DFT results

formula & space group & case & theory & remark & result \\
\hline
La$_{2}$Te$_{2}$S & #166 & +3% equibiaxial strain in (0001), other strain components zero & r²SCAN+D3(BJ) & - & directionally averaged hole effective mass (harmonic mean) 1.483 m₀; strain energy 13.69 meV atom⁻¹; avg. in-plane stress (+ = tension) 1.956 GPa \\
Sc$_{6}$TeO$_{12}$ & #148 & - & SOGGA11 & doubtful & directionally averaged hole effective mass (harmonic mean) 6.608 m₀ \\